Relaxed structures from a DFT study of Ir at the Σ3 (111)[1-10] symmetric tilt grain boundary in bcc Mo

They can include metastable forms and reference structures, such as a clean host or a free molecule. Learned potentials proposed many of the starting structures, and made any amorphous part.

A periodic cell (1 Ir and 119 Mo atoms), relaxed in r2SCAN with the first 20 atoms held:
120
Lattice="8.9117 0 0 4.4559 7.7178 0 0 0 27.8113" pbc="T T T"
Mo 3.343 1.931 0.007
Mo 7.799 1.931 0.007
Mo 5.571 5.79 0.007
Mo 10.027 5.79 0.007
Mo 1.059 0.777 1.217
Mo 5.514 0.777 1.217
Mo 3.287 4.636 1.217
Mo 7.742 4.636 1.217
Mo 5.517 3.34 1.918
Mo 9.973 3.34 1.918
Mo 7.745 7.199 1.918
Mo 12.201 7.199 1.918
Mo 5.622 3.091 25.906
Mo 10.078 3.091 25.906
Mo 7.85 6.95 25.906
Mo 12.306 6.95 25.906
Mo 1.17 0.511 26.603
Mo 5.626 0.511 26.603
Mo 3.398 4.37 26.603
Mo 7.854 4.37 26.603
Mo 3.286 2.061 2.858
Mo 7.742 2.061 2.858
Mo 5.514 5.92 2.858
Mo 9.97 5.92 2.859
Mo 1.063 0.765 3.793
Mo 5.518 0.765 3.792
Mo 3.291 4.624 3.792
Mo 7.747 4.624 3.792
Mo 5.516 3.343 4.678
Mo 9.972 3.343 4.68
Mo 7.744 7.201 4.68
Mo 12.2 7.201 4.679
Mo 3.288 2.052 5.585
Mo 7.744 2.052 5.584
Mo 5.516 5.909 5.586
Mo 9.973 5.91 5.585
Mo 1.062 0.763 6.503
Mo 5.518 0.764 6.502
Mo 3.29 4.622 6.505
Mo 7.745 4.621 6.504
Mo 5.519 3.334 7.42
Mo 9.974 3.334 7.414
Mo 7.746 7.194 7.412
Mo 12.202 7.194 7.413
Mo 3.29 2.048 8.332
Mo 7.748 2.048 8.332
Mo 5.519 5.907 8.332
Mo 9.975 5.907 8.331
Mo 1.064 0.756 9.238
Mo 5.518 0.761 9.235
Mo 3.294 4.617 9.239
Mo 7.743 4.618 9.238
Mo 5.521 3.324 10.136
Mo 9.979 3.325 10.127
Mo 7.748 7.18 10.122
Mo 12.207 7.179 10.124
Mo 7.742 2.047 11.058
Mo 3.3 2.05 11.064
Mo 5.519 5.886 11.075
Mo 9.977 5.899 11.058
Mo 1.071 0.741 11.976
Mo 5.524 0.762 11.96
Mo 3.321 4.59 12.002
Mo 7.732 4.593 11.986
Mo 9.972 3.317 12.708
Mo 7.752 7.191 12.706
Mo 12.202 7.197 12.708
Mo 5.532 3.298 12.808
Mo 3.344 1.933 13.881
Mo 7.789 1.935 13.871
Mo 5.568 5.789 13.895
Mo 10.024 5.791 13.874
Mo 10.073 3.107 15.132
Mo 7.84 6.965 15.131
Mo 12.302 6.964 15.131
Ir 5.602 3.125 15.279
Mo 5.616 0.526 15.749
Mo 1.159 0.541 15.796
Mo 3.353 4.415 15.779
Mo 7.866 4.408 15.764
Mo 3.42 1.835 16.737
Mo 7.812 1.837 16.73
Mo 5.617 5.645 16.744
Mo 10.073 5.676 16.777
Mo 10.07 3.112 17.682
Mo 7.851 6.965 17.677
Mo 12.294 6.968 17.679
Mo 5.619 3.105 17.802
Mo 1.163 0.53 18.557
Mo 5.621 0.539 18.584
Mo 3.399 4.38 18.585
Mo 7.84 4.379 18.586
Mo 3.38 1.808 19.487
Mo 7.859 1.809 19.488
Mo 5.62 5.687 19.485
Mo 10.076 5.675 19.485
Mo 5.62 3.097 20.433
Mo 10.077 3.096 20.404
Mo 7.848 6.957 20.402
Mo 12.306 6.956 20.403
Mo 1.166 0.521 21.317
Mo 5.622 0.521 21.315
Mo 3.392 4.383 21.315
Mo 7.851 4.383 21.315
Mo 3.392 1.801 22.235
Mo 7.854 1.801 22.235
Mo 5.623 5.665 22.235
Mo 10.079 5.662 22.236
Mo 5.624 3.088 23.139
Mo 10.08 3.089 23.136
Mo 7.853 6.947 23.136
Mo 12.307 6.947 23.137
Mo 1.166 0.521 24.032
Mo 5.622 0.522 24.033
Mo 3.395 4.38 24.034
Mo 7.85 4.38 24.034
Mo 3.397 1.796 24.961
Mo 7.855 1.796 24.961
Mo 5.626 5.656 24.962
Mo 10.081 5.655 24.962

A periodic cell (1 Ir and 119 Mo atoms), relaxed in r2SCAN with the first 20 atoms held:
120
Lattice="8.9117 0 0 4.4559 7.7178 0 0 0 27.8113" pbc="T T T"
Mo 3.343 1.931 0.007
Mo 7.799 1.931 0.007
Mo 5.571 5.79 0.007
Mo 10.027 5.79 0.007
Mo 1.059 0.777 1.217
Mo 5.514 0.777 1.217
Mo 3.287 4.636 1.217
Mo 7.742 4.636 1.217
Mo 5.517 3.34 1.918
Mo 9.973 3.34 1.918
Mo 7.745 7.199 1.918
Mo 12.201 7.199 1.918
Mo 5.622 3.091 25.906
Mo 10.078 3.091 25.906
Mo 7.85 6.95 25.906
Mo 12.306 6.95 25.906
Mo 1.17 0.511 26.603
Mo 5.626 0.511 26.603
Mo 3.398 4.37 26.603
Mo 7.854 4.37 26.603
Mo 3.285 2.061 2.861
Mo 7.743 2.061 2.861
Mo 5.514 5.921 2.861
Mo 9.97 5.92 2.861
Mo 1.063 0.766 3.791
Mo 5.519 0.766 3.79
Mo 3.292 4.624 3.789
Mo 7.747 4.625 3.789
Mo 5.517 3.343 4.683
Mo 9.973 3.345 4.686
Mo 7.746 7.202 4.686
Mo 12.2 7.202 4.686
Mo 3.287 2.051 5.586
Mo 7.748 2.051 5.586
Mo 5.517 5.915 5.588
Mo 9.973 5.912 5.585
Mo 1.063 0.764 6.505
Mo 5.519 0.763 6.508
Mo 3.29 4.625 6.506
Mo 7.748 4.625 6.507
Mo 5.52 3.336 7.389
Mo 9.975 3.335 7.42
Mo 7.748 7.197 7.418
Mo 12.204 7.198 7.419
Mo 3.281 2.043 8.335
Mo 7.761 2.043 8.336
Mo 5.521 5.921 8.335
Mo 9.977 5.908 8.337
Mo 5.52 0.769 9.241
Mo 3.304 4.614 9.237
Mo 7.739 4.615 9.237
Mo 1.066 0.758 9.266
Mo 5.523 3.329 10.021
Mo 9.981 3.334 10.146
Mo 7.754 7.18 10.14
Mo 12.206 7.178 10.143
Mo 9.979 5.898 11.045
Mo 3.324 2.059 11.085
Mo 7.724 2.058 11.079
Mo 5.523 5.862 11.095
Mo 1.072 0.746 12.025
Mo 5.526 0.708 12.04
Mo 3.289 4.616 12.07
Mo 7.772 4.622 12.063
Ir 5.532 3.297 12.544
Mo 9.98 3.319 12.691
Mo 7.755 7.183 12.69
Mo 12.208 7.185 12.692
Mo 3.345 1.927 13.941
Mo 7.797 1.926 13.93
Mo 10.026 5.784 13.948
Mo 5.569 5.776 13.956
Mo 5.603 3.128 15.015
Mo 10.074 3.1 15.117
Mo 12.309 6.95 15.114
Mo 7.829 6.955 15.114
Mo 1.153 0.542 15.847
Mo 5.611 0.564 15.816
Mo 7.82 4.383 15.843
Mo 3.398 4.385 15.859
Mo 7.829 1.818 16.749
Mo 3.399 1.816 16.755
Mo 5.616 5.665 16.766
Mo 10.069 5.675 16.764
Mo 5.613 3.101 17.686
Mo 10.068 3.104 17.702
Mo 7.844 6.964 17.696
Mo 12.295 6.966 17.698
Mo 1.16 0.527 18.585
Mo 5.618 0.527 18.584
Mo 3.39 4.381 18.587
Mo 7.844 4.38 18.586
Mo 3.389 1.81 19.49
Mo 7.845 1.811 19.49
Mo 5.618 5.671 19.491
Mo 10.073 5.671 19.491
Mo 5.618 3.095 20.403
Mo 10.074 3.095 20.41
Mo 7.846 6.953 20.409
Mo 12.303 6.953 20.41
Mo 1.164 0.518 21.32
Mo 5.62 0.52 21.317
Mo 3.393 4.377 21.319
Mo 7.847 4.378 21.319
Mo 3.395 1.8 22.237
Mo 7.848 1.8 22.236
Mo 5.622 5.658 22.238
Mo 10.077 5.659 22.237
Mo 5.623 3.085 23.145
Mo 10.079 3.086 23.144
Mo 7.851 6.945 23.143
Mo 12.306 6.945 23.143
Mo 1.165 0.52 24.03
Mo 5.622 0.52 24.031
Mo 3.393 4.379 24.03
Mo 7.85 4.379 24.031
Mo 3.397 1.795 24.965
Mo 7.854 1.795 24.965
Mo 5.625 5.655 24.965
Mo 10.081 5.654 24.964

A periodic cell (1 Ir and 120 Mo atoms), relaxed in r2SCAN with the first 20 atoms held:
121
Lattice="8.9117 0 0 4.4559 7.7178 0 0 0 27.8113" pbc="T T T"
Mo 3.343 1.931 0.007
Mo 7.799 1.931 0.007
Mo 5.571 5.79 0.007
Mo 10.027 5.79 0.007
Mo 1.059 0.777 1.217
Mo 5.514 0.777 1.217
Mo 3.287 4.636 1.217
Mo 7.742 4.636 1.217
Mo 5.517 3.34 1.918
Mo 9.973 3.34 1.918
Mo 7.745 7.199 1.918
Mo 12.201 7.199 1.918
Mo 5.622 3.091 25.906
Mo 10.078 3.091 25.906
Mo 7.85 6.95 25.906
Mo 12.306 6.95 25.906
Mo 1.17 0.511 26.603
Mo 5.626 0.511 26.603
Mo 3.398 4.37 26.603
Mo 7.854 4.37 26.603
Mo 3.288 2.059 2.84
Mo 7.742 2.059 2.84
Mo 5.515 5.918 2.84
Mo 9.971 5.918 2.837
Mo 1.065 0.763 3.763
Mo 5.52 0.763 3.768
Mo 3.292 4.621 3.768
Mo 7.747 4.621 3.768
Mo 5.518 3.339 4.645
Mo 9.974 3.342 4.643
Mo 7.749 7.196 4.643
Mo 12.2 7.197 4.643
Mo 3.292 2.048 5.541
Mo 7.747 2.047 5.541
Mo 5.519 5.905 5.541
Mo 9.975 5.905 5.537
Mo 1.066 0.757 6.443
Mo 5.522 0.759 6.458
Mo 3.296 4.615 6.459
Mo 7.747 4.615 6.459
Mo 7.762 7.181 7.35
Mo 5.524 3.327 7.359
Mo 9.979 3.339 7.353
Mo 12.196 7.18 7.35
Mo 3.305 2.044 8.26
Mo 7.744 2.044 8.259
Mo 5.524 5.888 8.263
Mo 9.981 5.896 8.257
Mo 1.069 0.749 9.069
Mo 5.526 0.743 9.178
Mo 3.297 4.607 9.181
Mo 7.755 4.608 9.18
Mo 7.784 7.156 10.046
Mo 12.185 7.155 10.049
Mo 5.529 3.312 10.07
Mo 9.986 3.347 10.051
Mo 3.311 2.032 10.948
Mo 7.747 2.032 10.946
Mo 5.529 5.872 10.954
Mo 9.988 5.876 11.005
Mo 1.071 0.747 11.555
Mo 5.533 0.726 11.937
Mo 3.313 4.584 11.948
Mo 7.756 4.585 11.942
Mo 7.778 7.144 12.641
Mo 5.536 3.288 12.666
Mo 9.992 3.295 12.675
Mo 12.209 7.148 12.654
Ir 1.106 0.637 13.912
Mo 3.42 1.977 13.908
Mo 7.716 1.987 13.886
Mo 5.576 5.69 13.944
Mo 10.023 5.788 13.912
Mo 5.598 3.138 15.156
Mo 10.059 3.152 15.184
Mo 7.832 6.996 15.151
Mo 12.279 6.991 15.163
Mo 5.607 0.568 15.875
Mo 3.377 4.418 15.883
Mo 7.832 4.414 15.88
Mo 1.16 0.539 16.269
Mo 10.063 5.701 16.818
Mo 3.393 1.841 16.874
Mo 7.827 1.841 16.87
Mo 5.61 5.682 16.877
Mo 5.611 3.122 17.753
Mo 10.067 3.151 17.776
Mo 7.87 6.963 17.772
Mo 12.266 6.964 17.773
Mo 5.615 0.54 18.642
Mo 3.383 4.402 18.644
Mo 7.845 4.401 18.644
Mo 1.159 0.54 18.756
Mo 3.397 1.831 19.562
Mo 7.835 1.831 19.561
Mo 5.616 5.674 19.563
Mo 10.072 5.685 19.565
Mo 5.617 3.106 20.463
Mo 10.073 3.118 20.473
Mo 7.856 6.959 20.471
Mo 12.29 6.959 20.472
Mo 1.163 0.53 21.379
Mo 5.619 0.532 21.363
Mo 3.393 4.388 21.364
Mo 7.845 4.388 21.364
Mo 3.394 1.808 22.281
Mo 7.847 1.809 22.28
Mo 5.621 5.667 22.282
Mo 10.077 5.668 22.285
Mo 5.623 3.092 23.177
Mo 10.078 3.096 23.179
Mo 7.852 6.95 23.18
Mo 12.304 6.95 23.18
Mo 1.165 0.524 24.059
Mo 5.622 0.524 24.054
Mo 3.394 4.383 24.054
Mo 7.849 4.383 24.054
Mo 3.398 1.798 24.982
Mo 7.853 1.798 24.982
Mo 5.625 5.656 24.983
Mo 10.081 5.657 24.986

A periodic cell (1 Ir and 119 Mo atoms), relaxed in r2SCAN with the first 20 atoms held:
120
Lattice="8.9117 0 0 4.4559 7.7178 0 0 0 27.8113" pbc="T T T"
Mo 3.343 1.931 0.007
Mo 7.799 1.931 0.007
Mo 5.571 5.79 0.007
Mo 10.027 5.79 0.007
Mo 1.059 0.777 1.217
Mo 5.514 0.777 1.217
Mo 3.287 4.636 1.217
Mo 7.742 4.636 1.217
Mo 5.517 3.34 1.918
Mo 9.973 3.34 1.918
Mo 7.745 7.199 1.918
Mo 12.201 7.199 1.918
Mo 5.622 3.091 25.906
Mo 10.078 3.091 25.906
Mo 7.85 6.95 25.906
Mo 12.306 6.95 25.906
Mo 1.17 0.511 26.603
Mo 5.626 0.511 26.603
Mo 3.398 4.37 26.603
Mo 7.854 4.37 26.603
Mo 3.286 2.061 2.861
Mo 7.742 2.06 2.86
Mo 5.514 5.92 2.861
Mo 9.971 5.92 2.861
Mo 1.063 0.764 3.793
Mo 5.519 0.764 3.793
Mo 3.291 4.623 3.792
Mo 7.747 4.623 3.792
Mo 5.517 3.342 4.683
Mo 9.972 3.342 4.683
Mo 7.745 7.2 4.683
Mo 12.201 7.2 4.683
Mo 3.289 2.05 5.589
Mo 7.745 2.049 5.588
Mo 5.516 5.909 5.588
Mo 9.974 5.909 5.588
Mo 1.063 0.762 6.506
Mo 5.518 0.762 6.506
Mo 3.291 4.62 6.507
Mo 7.747 4.62 6.507
Mo 5.522 3.334 7.416
Mo 9.973 3.334 7.416
Mo 7.748 7.19 7.415
Mo 12.204 7.192 7.422
Mo 3.293 2.045 8.326
Mo 7.749 2.043 8.336
Mo 5.518 5.907 8.335
Mo 9.979 5.906 8.335
Mo 1.07 0.759 9.246
Mo 5.516 0.758 9.246
Mo 3.292 4.607 9.245
Mo 7.749 4.614 9.241
Mo 5.525 3.323 10.128
Mo 9.98 3.321 10.13
Mo 7.751 7.175 10.127
Mo 12.208 7.178 10.14
Mo 3.294 2.039 11.062
Mo 7.751 2.037 11.068
Mo 5.517 5.897 11.071
Mo 9.982 5.895 11.069
Mo 1.082 0.743 12.019
Mo 5.519 0.743 12.011
Mo 3.3 4.59 12.032
Mo 7.756 4.597 11.994
Mo 5.525 3.31 12.689
Mo 9.98 3.312 12.697
Mo 7.754 7.173 12.68
Mo 12.205 7.182 12.703
Ir 3.345 1.929 13.911
Mo 7.796 1.944 13.906
Mo 5.586 5.774 13.917
Mo 10.008 5.775 13.913
Mo 5.61 3.109 15.136
Mo 10.07 3.109 15.142
Mo 7.84 6.965 15.124
Mo 12.301 6.956 15.119
Mo 1.164 0.546 15.799
Mo 5.606 0.544 15.79
Mo 3.384 4.388 15.811
Mo 7.84 4.4 15.829
Mo 3.389 1.814 16.76
Mo 7.843 1.81 16.75
Mo 5.617 5.676 16.755
Mo 10.073 5.678 16.754
Mo 5.619 3.104 17.695
Mo 10.067 3.106 17.696
Mo 7.844 6.963 17.691
Mo 12.299 6.966 17.682
Mo 1.169 0.528 18.577
Mo 5.613 0.528 18.578
Mo 3.391 4.377 18.577
Mo 7.847 4.383 18.582
Mo 3.392 1.812 19.496
Mo 7.848 1.809 19.488
Mo 5.617 5.673 19.486
Mo 10.078 5.673 19.486
Mo 5.622 3.097 20.406
Mo 10.075 3.097 20.407
Mo 7.848 6.951 20.406
Mo 12.304 6.953 20.4
Mo 1.166 0.52 21.316
Mo 5.621 0.52 21.315
Mo 3.394 4.378 21.316
Mo 7.849 4.379 21.315
Mo 3.395 1.8 22.232
Mo 7.851 1.799 22.233
Mo 5.622 5.66 22.234
Mo 10.08 5.661 22.234
Mo 5.625 3.086 23.14
Mo 10.079 3.086 23.14
Mo 7.852 6.945 23.14
Mo 12.308 6.945 23.139
Mo 1.166 0.52 24.029
Mo 5.622 0.521 24.03
Mo 3.394 4.379 24.03
Mo 7.85 4.379 24.03
Mo 3.398 1.795 24.961
Mo 7.854 1.795 24.962
Mo 5.625 5.654 24.961
Mo 10.082 5.654 24.962

A periodic cell (1 Ir and 119 Mo atoms), relaxed in r2SCAN with the first 20 atoms held:
120
Lattice="8.9117 0 0 4.4559 7.7178 0 0 0 27.8113" pbc="T T T"
Mo 3.343 1.931 0.007
Mo 7.799 1.931 0.007
Mo 5.571 5.79 0.007
Mo 10.027 5.79 0.007
Mo 1.059 0.777 1.217
Mo 5.514 0.777 1.217
Mo 3.287 4.636 1.217
Mo 7.742 4.636 1.217
Mo 5.517 3.34 1.918
Mo 9.973 3.34 1.918
Mo 7.745 7.199 1.918
Mo 12.201 7.199 1.918
Mo 5.622 3.091 25.906
Mo 10.078 3.091 25.906
Mo 7.85 6.95 25.906
Mo 12.306 6.95 25.906
Mo 1.17 0.511 26.603
Mo 5.626 0.511 26.603
Mo 3.398 4.37 26.603
Mo 7.854 4.37 26.603
Mo 3.288 2.062 2.857
Mo 7.741 2.062 2.857
Mo 5.514 5.92 2.857
Mo 9.97 5.919 2.859
Mo 1.063 0.766 3.792
Mo 5.519 0.765 3.791
Mo 3.291 4.624 3.791
Mo 7.747 4.624 3.791
Mo 5.517 3.343 4.68
Mo 9.973 3.343 4.678
Mo 7.746 7.202 4.678
Mo 12.2 7.202 4.678
Mo 3.291 2.052 5.586
Mo 7.743 2.053 5.586
Mo 5.517 5.909 5.585
Mo 9.973 5.911 5.587
Mo 1.063 0.764 6.493
Mo 5.519 0.761 6.505
Mo 3.288 4.625 6.504
Mo 7.75 4.625 6.505
Mo 5.521 3.335 7.414
Mo 9.976 3.332 7.413
Mo 7.744 7.196 7.415
Mo 12.208 7.195 7.414
Mo 3.289 2.045 8.33
Mo 7.753 2.045 8.329
Mo 5.521 5.911 8.33
Mo 9.977 5.907 8.349
Mo 1.064 0.761 9.234
Mo 5.523 0.756 9.243
Mo 3.29 4.616 9.239
Mo 7.753 4.615 9.241
Mo 5.526 3.32 10.11
Mo 9.98 3.303 10.128
Mo 7.735 7.191 10.127
Mo 12.226 7.192 10.128
Mo 5.523 5.847 11.045
Mo 3.334 2.062 11.059
Mo 7.717 2.06 11.065
Mo 9.98 5.897 11.079
Ir 1.079 0.728 11.998
Mo 5.531 0.727 12.004
Mo 3.291 4.602 11.988
Mo 7.77 4.601 11.995
Mo 5.525 3.318 12.709
Mo 9.99 3.307 12.688
Mo 7.75 7.166 12.68
Mo 12.221 7.162 12.683
Mo 3.29 1.903 13.883
Mo 7.856 1.898 13.887
Mo 5.568 5.834 13.878
Mo 10.027 5.782 13.937
Mo 5.618 3.102 15.13
Mo 10.069 3.138 15.123
Mo 7.857 6.963 15.108
Mo 12.277 6.961 15.113
Mo 1.158 0.541 15.819
Mo 5.614 0.544 15.838
Mo 3.394 4.395 15.829
Mo 7.836 4.396 15.832
Mo 5.617 5.676 16.748
Mo 3.389 1.819 16.752
Mo 7.848 1.817 16.755
Mo 10.072 5.679 16.769
Mo 5.618 3.104 17.703
Mo 10.074 3.107 17.696
Mo 7.845 6.963 17.695
Mo 12.301 6.963 17.696
Mo 1.165 0.524 18.575
Mo 5.62 0.528 18.583
Mo 3.396 4.383 18.583
Mo 7.845 4.384 18.584
Mo 3.393 1.811 19.488
Mo 7.85 1.811 19.488
Mo 5.622 5.671 19.488
Mo 10.078 5.67 19.491
Mo 5.622 3.094 20.409
Mo 10.078 3.093 20.407
Mo 7.849 6.954 20.407
Mo 12.307 6.954 20.407
Mo 1.167 0.518 21.316
Mo 5.623 0.519 21.317
Mo 3.395 4.377 21.316
Mo 7.851 4.377 21.316
Mo 3.395 1.799 22.235
Mo 7.853 1.799 22.236
Mo 5.624 5.659 22.235
Mo 10.08 5.658 22.236
Mo 5.625 3.086 23.141
Mo 10.081 3.086 23.14
Mo 7.853 6.944 23.141
Mo 12.309 6.944 23.141
Mo 1.167 0.52 24.03
Mo 5.623 0.52 24.03
Mo 3.395 4.379 24.03
Mo 7.851 4.379 24.03
Mo 3.398 1.795 24.963
Mo 7.854 1.795 24.963
Mo 5.626 5.654 24.963
Mo 10.082 5.654 24.963

A periodic cell (1 Ir and 119 Mo atoms), relaxed in r2SCAN with the first 20 atoms held:
120
Lattice="8.9117 0 0 4.4559 7.7178 0 0 0 27.8113" pbc="T T T"
Mo 3.343 1.931 0.007
Mo 7.799 1.931 0.007
Mo 5.571 5.79 0.007
Mo 10.027 5.79 0.007
Mo 1.059 0.777 1.217
Mo 5.514 0.777 1.217
Mo 3.287 4.636 1.217
Mo 7.742 4.636 1.217
Mo 5.517 3.34 1.918
Mo 9.973 3.34 1.918
Mo 7.745 7.199 1.918
Mo 12.201 7.199 1.918
Mo 5.622 3.091 25.906
Mo 10.078 3.091 25.906
Mo 7.85 6.95 25.906
Mo 12.306 6.95 25.906
Mo 1.17 0.511 26.603
Mo 5.626 0.511 26.603
Mo 3.398 4.37 26.603
Mo 7.854 4.37 26.603
Mo 3.286 2.061 2.859
Mo 7.742 2.061 2.859
Mo 5.514 5.92 2.859
Mo 9.97 5.92 2.859
Mo 1.063 0.766 3.792
Mo 5.519 0.766 3.792
Mo 3.291 4.625 3.792
Mo 7.747 4.625 3.792
Mo 5.517 3.344 4.681
Mo 9.973 3.344 4.681
Mo 7.745 7.202 4.682
Mo 12.2 7.203 4.682
Mo 3.289 2.052 5.586
Mo 7.746 2.052 5.586
Mo 5.517 5.912 5.585
Mo 9.973 5.911 5.586
Mo 1.063 0.765 6.506
Mo 5.519 0.765 6.505
Mo 3.291 4.623 6.505
Mo 7.747 4.624 6.506
Mo 5.52 3.336 7.413
Mo 9.976 3.335 7.415
Mo 7.747 7.196 7.414
Mo 12.205 7.196 7.415
Mo 3.292 2.049 8.334
Mo 7.75 2.049 8.334
Mo 5.521 5.91 8.334
Mo 9.977 5.908 8.332
Mo 1.065 0.76 9.248
Mo 5.522 0.761 9.239
Mo 3.297 4.615 9.239
Mo 7.747 4.615 9.239
Mo 5.525 3.324 10.119
Mo 9.98 3.323 10.128
Mo 7.754 7.182 10.126
Mo 12.207 7.183 10.127
Mo 3.298 2.038 11.071
Mo 7.752 2.038 11.074
Mo 5.525 5.9 11.068
Mo 9.982 5.896 11.054
Mo 1.073 0.741 12.005
Mo 5.529 0.751 11.993
Mo 3.304 4.599 11.986
Mo 7.752 4.598 11.989
Mo 5.526 3.324 12.691
Mo 9.986 3.329 12.716
Mo 7.779 7.159 12.699
Mo 12.193 7.159 12.706
Mo 3.296 1.896 13.942
Mo 7.838 1.901 13.944
Mo 10.023 5.788 13.887
Mo 5.571 5.852 13.939
Mo 5.612 3.108 15.112
Mo 10.062 3.112 15.144
Mo 7.838 6.981 15.133
Mo 12.292 6.985 15.137
Mo 5.609 0.534 15.836
Ir 1.149 0.559 15.824
Mo 3.373 4.41 15.82
Mo 7.848 4.412 15.826
Mo 10.072 5.678 16.744
Mo 3.429 1.839 16.768
Mo 7.8 1.841 16.775
Mo 5.616 5.637 16.757
Mo 5.615 3.111 17.712
Mo 10.071 3.088 17.696
Mo 7.826 6.976 17.694
Mo 12.318 6.976 17.694
Mo 1.165 0.523 18.589
Mo 5.618 0.524 18.585
Mo 3.39 4.388 18.58
Mo 7.847 4.389 18.582
Mo 3.387 1.812 19.492
Mo 7.851 1.812 19.492
Mo 5.619 5.679 19.493
Mo 10.075 5.673 19.473
Mo 5.62 3.097 20.408
Mo 10.076 3.092 20.409
Mo 7.844 6.956 20.409
Mo 12.308 6.957 20.408
Mo 1.166 0.521 21.328
Mo 5.621 0.518 21.318
Mo 3.39 4.382 21.316
Mo 7.853 4.381 21.317
Mo 3.397 1.803 22.236
Mo 7.849 1.802 22.236
Mo 5.623 5.658 22.236
Mo 10.079 5.66 22.235
Mo 5.624 3.088 23.143
Mo 10.08 3.088 23.145
Mo 7.852 6.946 23.145
Mo 12.307 6.945 23.145
Mo 1.167 0.52 24.031
Mo 5.622 0.52 24.032
Mo 3.394 4.38 24.031
Mo 7.851 4.38 24.032
Mo 3.399 1.796 24.965
Mo 7.852 1.796 24.965
Mo 5.626 5.654 24.965
Mo 10.082 5.654 24.963

A slab (1 Ir and 119 Mo atoms), relaxed in r2SCAN with the first 20 atoms held:
120
Lattice="8.9117 0 0 4.4559 7.7178 0 0 0 39.11" pbc="T T F"
Mo 5.629 3.098 18.113
Mo 10.085 3.098 18.113
Mo 7.857 6.957 18.113
Mo 12.313 6.957 18.113
Mo 1.177 0.522 18.783
Mo 5.633 0.522 18.783
Mo 3.405 4.381 18.783
Mo 7.861 4.381 18.783
Mo 3.335 1.945 20.019
Mo 7.791 1.945 20.019
Mo 5.563 5.804 20.019
Mo 10.019 5.804 20.019
Mo 1.04 0.786 21.205
Mo 5.496 0.786 21.205
Mo 3.268 4.644 21.205
Mo 7.724 4.644 21.205
Mo 5.498 3.351 21.928
Mo 9.954 3.351 21.928
Mo 7.726 7.21 21.928
Mo 12.182 7.21 21.928
Mo 3.404 1.798 6.502
Mo 7.86 1.798 6.502
Mo 5.632 5.657 6.502
Mo 10.088 5.656 6.502
Mo 5.633 3.088 7.222
Mo 10.088 3.088 7.222
Mo 7.86 6.947 7.222
Mo 12.316 6.947 7.222
Mo 1.177 0.514 7.932
Mo 5.633 0.514 7.932
Mo 3.405 4.373 7.932
Mo 7.861 4.373 7.932
Mo 3.405 1.802 8.953
Mo 7.861 1.802 8.953
Mo 5.633 5.661 8.953
Mo 10.089 5.661 8.953
Mo 5.633 3.088 9.841
Mo 10.089 3.088 9.841
Mo 7.861 6.947 9.841
Mo 12.317 6.947 9.841
Mo 1.177 0.517 10.788
Mo 5.633 0.517 10.788
Mo 3.405 4.376 10.788
Mo 7.861 4.376 10.788
Mo 3.405 1.804 11.69
Mo 7.861 1.804 11.69
Mo 5.633 5.663 11.69
Mo 10.089 5.663 11.69
Mo 5.633 3.088 12.614
Mo 10.089 3.088 12.614
Mo 7.862 6.947 12.614
Mo 12.317 6.947 12.614
Mo 1.178 0.515 13.509
Mo 5.634 0.515 13.51
Mo 3.406 4.374 13.51
Mo 7.862 4.374 13.51
Mo 3.406 1.8 14.42
Mo 7.862 1.8 14.42
Mo 5.634 5.659 14.42
Mo 10.09 5.659 14.42
Mo 5.635 3.089 15.319
Mo 10.091 3.089 15.32
Mo 7.863 6.948 15.32
Mo 12.318 6.948 15.32
Mo 1.175 0.524 16.22
Mo 5.631 0.524 16.22
Mo 3.404 4.383 16.22
Mo 7.859 4.383 16.22
Mo 3.407 1.802 17.154
Mo 7.862 1.802 17.154
Mo 5.635 5.66 17.154
Mo 10.091 5.66 17.154
Mo 3.266 2.073 22.863
Mo 7.722 2.073 22.863
Mo 5.494 5.933 22.863
Mo 9.95 5.932 22.864
Mo 1.042 0.782 23.796
Mo 5.497 0.783 23.8
Mo 3.271 4.64 23.8
Mo 7.724 4.641 23.8
Mo 5.494 3.36 24.686
Mo 9.95 3.36 24.688
Mo 7.723 7.217 24.688
Mo 12.177 7.218 24.688
Mo 3.268 2.072 25.587
Mo 7.72 2.072 25.587
Mo 5.494 5.928 25.587
Mo 9.95 5.929 25.582
Mo 1.039 0.784 26.485
Mo 5.495 0.785 26.5
Mo 3.267 4.642 26.5
Mo 7.722 4.642 26.5
Mo 5.495 3.357 27.414
Mo 9.951 3.374 27.406
Mo 7.737 7.208 27.407
Mo 12.165 7.208 27.407
Mo 3.256 2.066 28.337
Mo 7.733 2.066 28.337
Mo 5.495 5.943 28.337
Mo 9.95 5.931 28.344
Mo 1.039 0.785 29.154
Mo 5.495 0.786 29.276
Mo 3.269 4.641 29.275
Mo 7.72 4.641 29.275
Mo 5.495 3.356 30.132
Mo 9.95 3.332 30.151
Mo 7.702 7.227 30.15
Mo 12.199 7.227 30.15
Mo 3.299 2.085 31.208
Mo 7.69 2.085 31.207
Mo 5.495 5.888 31.207
Mo 9.951 5.926 31.179
Ir 1.039 0.778 31.72
Mo 5.495 0.763 31.905
Mo 3.249 4.651 31.905
Mo 7.74 4.651 31.905
Mo 5.495 3.351 32.594
Mo 9.951 3.363 32.598
Mo 7.734 7.204 32.601
Mo 12.167 7.204 32.601
